Calculated properties

formula  space group  case  theory  remark  substitution energy [eV]
M'-type yttrium tantalate  -  Ir_Ta center, 1/4 substitution  TM  doubtful: it includes the strain energy of another functional's geometry  9.14
monoclinic Mo8P5  #6  Sb_P center (site 3 of 5), 1/10 substitution  PET-MAD-S 1.6 (machine-learned potential)  -  2.78
LiCdBO3  P-6  Sb substituting for Cd, 1 in 6  LDA  doubtful: it includes the strain energy of another functional's geometry  2.31
NiAs-type palladium monotelluride  -  Ge_Pd center, 1/16 substitution  PBEsol  doubtful  1.04
tetragonal iron disilicide  #123  Be_Si center, 1/16 substitution  rMS-RPBEl  -  -0.13
Zr3InN2  P63/mmc  C substituting for N, 1 in 12  PBEsol  -  1.65
δ′-niobium nitride  -  Pb_Nb center, 1/18 substitution  r²SCAN  -  6.56
zircon-type scandium vanadate  -  Se_O center, 1/24 substitution  OFR2  doubtful: it includes the strain energy of another functional's geometry  4.74
tetragonal calcium tungstate  #141  Nb_W center, 1/6 substitution  PBEsol  -  1.60
trigonal PtSr3  #149  La_Sr center, 1/18 substitution  OFR2  doubtful: it includes the strain energy of another functional's geometry  0.02
orthorhombic Ba2BiHgSb  #36  Se_Sb center, 1/6 substitution  PBEsol+D3  doubtful: it includes the strain energy of another functional's geometry  -1.40
Sc2SbTe  P4/mmm  S substituting for Te, 1 in 8  LDA  doubtful: it includes the strain energy of another functional's geometry  -1.59
tetragonal GeNb2  #140  Hf_Nb center, 1/16 substitution  PET-OMAD-S (machine-learned potential)  -  -0.40
tetragonal Pd2TiZn  #139  vanadium on the Ti site, 1/8 substitution  optPBE-vdW  doubtful: it includes the strain energy of another functional's geometry  1.12
Cu2CdSnTe4  I-42m  Ga substituting for Cd, 1 in 4  MACE-MPA-0 (machine-learned potential)  -  0.27
fcc Ir  Fm-3m  Ag substituting for Ir, 1 in 27  PET-OMat-S (machine-learned potential)  -  1.63
Mg4NiZn  Fmmm  Ga substituting for Zn, 1 in 4  OFR2  doubtful: it includes the strain energy of another functional's geometry  -0.25
TiVAl2  P4/mmm  Nb substituting for Ti, 1 in 9  r²SCAN  -  0.11
rhombohedral AsGa7P6  #160  Zn_Ga center (site 6 of 7), 1/21 substitution  HSE06  doubtful: it includes the strain energy of another functional's geometry  1.20
Fe5Al8  I-43m  As substituting for Al (12-fold site), 1 in 16  r²SCAN  -  1.02
tetragonal IrOTi3  #140  In_Ir center, 1/8 substitution  PBEsol  -  1.53
tetragonal silver metaborate  #122  S_O center, 1/16 substitution  optB88-vdW  doubtful: it includes the strain energy of another functional's geometry  2.09
Hf3Cu4Si4  C2/m  Ga substituting for Si (3-fold site), 1 in 12  r²SCAN  -  0.24
tetragonal MgTi  #129  Sn_Mg center, 1/18 substitution  PBEsol  -  -0.76